DFT results

| Compound | Symmetry | Case | Method | Remark | Result |
|---|---|---|---|---|---|
| Y2Ga3Al3 | R-3m, No. 166 | neutral yttrium-on-gallium antisite, 32-atom cell | hybrid DFT (HSE06) | - | N(E) within ~0.4 eV of E_F 0.310 states/eV per atom |
| Sn3Ge3Si10 | Cm, No. 8 | substitutional arsenic on the germanium site (site 1 of 3), 1 in 6 | r2SCAN+rVV10 | doubtful: it includes the strain energy of another functional's geometry | ΔE_sub 0.31 eV |
| CoPd2NiGe8 | C2, No. 5 | - | DFT (PBEsol) | - | formation enthalpy -0.24 eV per atom |
| BaSr2FeSn2O9 | P-3m1, No. 164 | - | HISS | - | calculated band gap E_g 0.00 eV |